[r2SCAN + one-dimensional multiphonon theory with HSE06 coupling] monoclinic gallia, point defect Au_Ga, on the Ga site with 6 O neighbours at a mean 2.00 Å, net spin 1 μB at charge +1 and 0 μB at charge 0 (remark: other routes probably dominate; depends on where the coupling is taken; such values missed their lab check badly, and real capture can be far faster): direct nonradiative multiphonon electron capture cross section at room temperature, initial charge state +1 = 1.7e-15 cm²
[HSE06 + one-dimensional multiphonon theory] 4H-carborundum, Cl_C–As_Si pair, on the hexagonal site of C and the hexagonal site of Si, net spin 0 μB at charge 0 and 1 μB at charge -1 (remark: depends on the cell's size; such values missed their lab check badly, and real capture can be far faster): direct nonradiative multiphonon electron capture cross section at room temperature, initial charge state 0 = 3.5e-17 cm², direct nonradiative multiphonon electron capture cross section at T = 150 K, initial charge state 0 = 7.4e-18 cm², direct nonradiative multiphonon electron capture cross section at T = 450 K, initial charge state 0 = 8.2e-17 cm², C_n (300 K, direct multiphonon capture, defect charge q = 0 before capture) = 7e-10 cm³/s, E_σ for electron capture near 300 K, initial charge state q = 0 = 0.06 eV
[r2SCAN + one-dimensional multiphonon theory with HSE06 coupling] monoclinic HfO2 (P21/c), Si on Hf's site next to interstitial H, net spin 0 μB at charge +1 and 1 μB at charge 0 (remark: one charge is never the lowest (negative U); one vibration describes it poorly; from an extrapolated curve; other routes probably dominate; such values missed their lab check badly, and real capture can be far faster): direct nonradiative multiphonon electron capture cross section at room temperature, initial charge state +1 = 1.9e-18 cm²
[r2SCAN + one-dimensional multiphonon theory with HSE06 coupling] aluminium nitride, V_N–B_Al pair, net spin 1 μB at charge 0 and 0 μB at charge -1 (remark: a lower electronic state was found; one vibration describes it poorly; depends on where the coupling is taken; such values missed their lab check badly, and real capture can be far faster): direct nonradiative multiphonon electron capture cross section at room temperature, initial charge state 0 = 2.4e-17 cm²
[HISS + one-dimensional multiphonon theory with HSE06 coupling] monoclinic ZrO2 (P21/c), Au on Zr's site, net spin 1 μB at charge 0 and 0 μB at charge -1 (remark: one charge is never the lowest (negative U); the host also self-traps holes; from an extrapolated curve; other routes probably dominate; such values missed their lab check badly, and real capture can be far faster): direct NMP hole capture cross section, 300 K, charge state -1 = 6e-15 cm²
[r2SCAN + one-dimensional multiphonon theory with HSE06 coupling] indium gallium zinc oxide (P2/m), V_Ga–Hf_In pair, with its cations ordered, on the In site with 6 O neighbours at a mean 2.19 Å, net spin 0 μB at charge +2 and 1 μB at charge +1, in a metastable form at charge +2 and +1 (remark: the same atoms are lower as another defect; the spin is unsure; may be a broken-symmetry spin state; such values missed their lab check badly, and real capture can be far faster): direct NMP hole capture cross section, 300 K, charge state +1 = 8.7e-20 cm²